DFT results

## V2Ca3O7 [Cmc2_1, no. 36]
HSE06 results
remark: the magnetic order is undecided
net spin moment: 0.2 μB per atom

## Nb2Gd4Na2K2O13 [C2/c, no. 15]
r2SCAN results
D_calc: 5.64 g cm⁻³
formation energy ΔEcp relative to the most competing phases: -7 meV atom⁻¹
cohesive energy: 6.12 eV/atom

## Mn2Na4O5 [Fddd, no. 70]
PBEsol+DMFT at 600 K, paramagnetic results
largest DMFT instantaneous local moment m_inst along the spin quantisation axis: 3.94 μB
largest long-lived local moment along one axis in paramagnetic DMFT: 3.85 μB
charge gap of the paramagnetic DMFT solution: 1.7 eV

## SrCa2P2O8 [R-3m, no. 166]
r2SCAN results
D_calc: 3.88 g cm⁻³
formation energy ΔEcp relative to the most competing phases: 21 meV atom⁻¹
cohesive energy: 5.85 eV/atom

## LiCrC2O6 [R-3, no. 148]
r2SCAN results
remark: the magnetic order is undecided
net spin moment: 0.3 μB per atom

## ZrMoN [P4/nmm], (001) surface
r2SCAN results
WF: 2.8 eV

## CaBa2O3 [Fddd, no. 70], (010) facet
r2SCAN results
ionization potential (IP): 3.4 eV

## monoclinic Ga2Se3, (100) facet
r2SCAN results
remark: may be polar
γ_surf: 0.5 J m⁻²